PBEsol ΔSCF on r²SCAN+rVV10 geometries gives a surface Ru atom (bonded to 6 Al and 4 Ru, and to S of the adsorbate; 0.1 Å above the adsorbate-free surface's top heavy atom; one of 2 alike) beside intact adsorbed MeSH on bare, unpassivated (110) RuAl (coverage 1.00 per nm²) (remark: its lab check passed, but had no case like this; at best metastable, as a reacted form is lower) a Ru 3d5/2 CLS relative to the substrate component of 0.20 eV.
HSE06 predicts that Si-site Ga complexed with O-site N in alpha-quartz silica (P3221, No. 154) (charge -1, spin 1/2, about C1 symmetry, nucleus: O with 2 Si at 1.61 to 1.63 Å, 2.68 Å from the atom with the most spin) has an a_iso(¹⁷O) of -4.89 MHz, a ¹⁷O anisotropic HFCC A_aniso (A∥ = A_iso + 2A_aniso) of -6.23 MHz, a nuclear quadrupole coupling constant of ¹⁷O of -5.16 MHz, a η of 0.35, a spin density integrated over the atom's Voronoi cell of 0.033 electrons and a site-projected net spin of s character (PAW sphere) of 0.001 electrons.
transition-state theory on r²SCAN+rVV10 with rev-vdW-DF2's prefactor gives a lone Rh adatom on Ti-terminated TiN(111) with nothing else adsorbed (remark: this method missed its lab check on barriers; the program warned about an electronic state; the slab's magnetism may be an artefact) a single-path hopping rate in the most favourable direction at 25 °C of 4.2e+08 s⁻¹, a single-path hopping rate in the most favourable direction at 100 °C of 2.2e+09 s⁻¹, a single-path hopping rate in the most favourable direction at 250 °C of 1.5e+10 s⁻¹ and a single-path hopping rate in the most favourable direction at 400 °C of 4.3e+10 s⁻¹.
HSE06 on r²SCAN geometries predicts that an O atom (bonded to 1 In and 2 Ga; 2.64 Å from the defect) at an O vacancy holding one H (charge +1; as H on metal; the missing O was bonded to 2 In and 1 Ga; nearest metals Ga at 2.0 Å, In at 2.1 Å, In at 2.7 Å, Ga at 3.0 Å and Zn at 3.3 Å) in amorphous InGaZnO4 of low density (5.53 g/cm³) (remark: such values missed their lab check; a learned potential made the glass) has an oxygen-17 quadrupolar coupling C_Q of 5.36 MHz.